compound & system & method & remark & result \\
\hline
H2S adsorbed on α-quartz SiO2(10-10) with 7.6 vicinal silanols per nm² & coverage 0.76 per nm², intact & CCSD(T)-corrected RPA+rSE//r2SCAN+rVV10 & this method missed its lab check & energy of adsorption, negative when adsorption is favorable -0.34 eV \\
AlCpI2 adsorbed on Al-terminated γ-TiAl(110) & - & RPBE//rev-vdW-DF2 & the same calculation in rev-vdW-DF2 missed its lab check; some starts fell apart, so it may be short-lived & E_ad (negative = bound) -0.57 eV; formation energy w.r.t. Al(s) + CH4(g) + HI(g) + H2(g) 4.05 eV \\
EtSH adsorbed on β-Si3N4(0001) with 6.0 NH2 and 6.0 NH per nm² & coverage 0.67 per nm², intact & RPBE-D3//r2SCAN+rVV10 & not checked against measurements & energy of adsorption, negative when adsorption is favorable -0.43 eV \\
CH3NCH2(ads) on Ir(111) & - & rev-vdW-DF2 & this method missed its lab check & E_ad (negative = bound) -1.98 eV; formation energy referenced to gas-phase CH4, NH3 and H2 1.13 eV \\
SiMe3(NMe2) adsorbed on hydroxylated anatase TiO2(001), with 4.7 terminal OH per nm² & coverage 0.78 per nm², intact & RPA+rSE@PBEsol//r2SCAN+rVV10 & not checked against measurements; the real surface's reconstruction is left out; at best metastable, as a reacted form is lower in r2SCAN+rVV10 & energy of adsorption, negative when adsorption is favorable -1.09 eV \\
Hf(NEtMe)4 adsorbed on Si(111), with one H on each top Si atom & coverage 0.65 per nm², intact & rev-vdW-DF2//r2SCAN+rVV10 & not checked against measurements & energy of adsorption, negative when adsorption is favorable -0.63 eV \\
HF on Ge(100)-(2×1) where every dimer carries one OH on one atom and one H on the other, the OH always on the same side of the row & coverage 0.78 per nm², intact & r2SCAN+rVV10 & not checked against measurements & energy of adsorption, negative when adsorption is favorable -0.81 eV \\
cyclo[CH(CH3)CH2CH2CH2CH2] adsorbed on Hf/N-terminated HfN(100) & - & RPBE//rev-vdW-DF2 & the same calculation in rev-vdW-DF2 missed its lab check; the program warned about an electronic state & E_ad (negative = bound) 0.30 eV; ΔE_f [CH4(g)/H2(g) reference] 5.15 eV \\
MoCp(CO)2(NO) adsorbed on Mo(111) & - & rev-vdW-DF2 & this method missed its lab check & E_ad (negative = bound) -5.49 eV; energy of formation from Mo(s), CH4(g), H2O(g), NH3(g) and H2(g) 6.29 eV \\
Ru(acac)3 adsorbed on Al-terminated RuAl(100) precovered with 1.2 acac per nm² & 1.61 nm² cell, acac: acetylacetonate & r2SCAN+rVV10//rev-vdW-DF2 & the same calculation in rev-vdW-DF2 missed its lab check on clean surfaces & E_ad (negative = bound) -3.74 eV; ΔE_ads relative to the clean surface (positive = weaker adsorption) -0.32 eV \\
SiCl2(ads) on W(110) & - & optB88-vdW//rev-vdW-DF2 & the same calculation in rev-vdW-DF2 missed its lab check; some starts fell apart, so it may be short-lived & E_ad (negative = bound) -2.96 eV; formation energy referenced to gas-phase HCl, SiH4 and H2 -3.21 eV \\
Ru(EtCp)2 adsorbed on fluorinated monoclinic HfO2(-111), with 18.3 F per nm² & coverage 0.76 per nm², intact & ωB97M-V//r2SCAN+rVV10 & not checked against measurements; the surface is metastable, as it has a lower form; a bond of the surface opens & energy of adsorption, negative when adsorption is favorable -0.82 eV \\
Cu(iPr-amd) adsorbed on Al-terminated θ-CuAl2(001) & iPr-amd: N,N'-diisopropylacetamidinate & optB88-vdW//rev-vdW-DF2 & the same calculation in rev-vdW-DF2 missed its lab check & E_ad (negative = bound) -4.43 eV; formation energy w.r.t. Cu(s) + CH4(g) + NH3(g) + H2(g) 5.03 eV \\
3-hexyne adsorbed on bare α-MoO3(010) & coverage 0.77 per nm², intact & rev-vdW-DF2//r2SCAN+rVV10 & electrons probably enter the slab's conduction band, so it's sensitive to the cell and method; a bond of the surface opens & energy of adsorption, negative when adsorption is favorable -1.24 eV \\
HCl/AlN(0001) with NH2 and NH3 on the top-layer Al atoms in a 3:1 ratio & coverage 1.00 per nm², intact & ωB97M-V//r2SCAN+rVV10 & not checked against measurements; the slab has an unscreened polarization field; at best metastable, as a reacted form is lower in r2SCAN+rVV10 & energy of adsorption, negative when adsorption is favorable -0.16 eV \\
atomic N adsorbed on hydroxylated bixbyite Y2O3(111), with 3.1 bridging OH per nm² & coverage 0.52 per nm² & RPBE-D3//r2SCAN+rVV10 & not checked against measurements; a bond of the surface opens & energy of adsorption, negative when adsorption is favorable -1.95 eV; adsorption energy with respect to 1/2 N2(g) 3.10 eV \\
CoCp2 adsorbed on TiN(111), with a full layer of O in the places of the next N, and H on one O in three & coverage 1.08 per nm², intact & r2SCAN+rVV10 in VASP & not checked against measurements; an idealized termination & energy of adsorption, negative when adsorption is favorable -0.94 eV \\
Al(Me-amd)I2 adsorbed on Al/Co-terminated CoAl(110) & Me-amd: N,N'-dimethylacetamidinate & optB88-vdW//rev-vdW-DF2 & the same calculation in rev-vdW-DF2 missed its lab check; an adsorbate has partly split & E_ad (negative = bound) -3.37 eV; energy of formation from Al(s), CH4(g), NH3(g), HI(g) and H2(g) -2.50 eV \\
Hf(OEt)4 adsorbed on amorphous Al2O3 with 7.2 OH per nm² & coverage 0.45 per nm², intact & RPBE-D3//r2SCAN+rVV10 & not checked against measurements; one small patch, and a learned potential made the glass; counts from the monomer, though the vapour can be largely dimers; the surface is metastable, as it has a lower form; a bond of the surface opens & energy of adsorption, negative when adsorption is favorable -2.19 eV \\
CF2 adsorbed on Ru(0001), with a quarter layer of O in hcp hollows (2×2) & coverage 0.99 per nm², intact & r2SCAN+rVV10 & not checked against measurements; a lower site may have been missed; at best metastable, as a reacted form is lower in r2SCAN+rVV10 & energy of adsorption, negative when adsorption is favorable -2.83 eV \\
AlH(CH3)2 adsorbed on Al-terminated Al3Ti(110) & - & optB88-vdW//rev-vdW-DF2 & the same calculation in rev-vdW-DF2 missed its lab check; some starts fell apart, so it may be short-lived & E_ad (negative = bound) -1.43 eV; E_f [reference phases: Al(s), CH4(g), H2(g)] 0.18 eV \\
PF3 on β-Mo2N(001) with both Mo and N atoms in the terminating layer & - & optB88-vdW//rev-vdW-DF2 & the same calculation in rev-vdW-DF2 missed its lab check; some starts fell apart, so it may be short-lived & E_ad (negative = bound) -1.49 eV; formation energy referenced to gas-phase HF, PH3 and H2 -3.03 eV \\
NiCl2/NiSi(111) with mixed Ni/Si termination & - & r2SCAN+rVV10//rev-vdW-DF2 & the same calculation in rev-vdW-DF2 missed its lab check & E_ad (negative = bound) -4.05 eV; E_f [reference phases: Ni(s), HCl(g), H2(g)] -2.98 eV \\
cyclo[CH2CH2CH2CHCH] on Si-terminated C54 TiSi2(111) & - & r2SCAN+rVV10//rev-vdW-DF2 & the same calculation in rev-vdW-DF2 missed its lab check & E_ad (negative = bound) -0.87 eV; ΔE_f [CH4(g)/H2(g) reference] 4.56 eV \\
Ni(acac)2 adsorbed on Al/Ni-terminated NiAl(110) precovered with 21.9 Ni per nm² & 1.64 nm² cell, acac: acetylacetonate & r2SCAN+rVV10//rev-vdW-DF2 & the same calculation in rev-vdW-DF2 missed its lab check on clean surfaces; may include the slab's own magnetism; the program warned about an electronic state & E_ad (negative = bound) -3.41 eV \\
acetylacetone (enol) adsorbed on hydroxylated wurtzite ZnO(10-10), with 3.0 terminal OH, 3.0 bridging OH and 3.0 H2O per nm² & coverage 0.75 per nm², intact & r2SCAN+rVV10 & not checked against measurements; at best metastable, as a reacted form is lower in r2SCAN+rVV10 & energy of adsorption, negative when adsorption is favorable -0.73 eV \\
H2O adsorbed on bare β-Ga2O3(010) & coverage 0.73 per nm², intact & r2SCAN+rVV10 & the surface is metastable, as it has a lower form & energy of adsorption, negative when adsorption is favorable -1.75 eV \\